{"formula": "O vacancy with 2 N in place of 2 O beside it near the interface of monoclinic HfO2(001) on amorphous SiO2", "case": "interface 1, 0.7 Å deep in the monoclinic HfO2", "xc": "hybrid DFT (HSE06)", "remark": "one site in one model; shallow levels aren't counted; involves a charge at which two N have bonded as N2 or its anion; the defect moves or rebonds away from this site; a nearby site is lower; a lower state of another sort isn't counted; includes a wider rearrangement of the stack; a more oxidized form may be more stable", "stable charge state (EF at VBM of monoclinic HfO2) [e]": 6, "charge state of lowest formation energy, Fermi level at the CBM of monoclinic HfO2 [e]": -2}